{"compound": "Ni₂CsTe₃", "space_group": "#164", "method": "r2SCAN+rVV10 with independent particles and r2SCAN+rVV10's gap", "electronic contribution to the relative permittivity at the independent-particle level": 17.56, "polarization-dependent absorption edge shift [eV]": 0.33}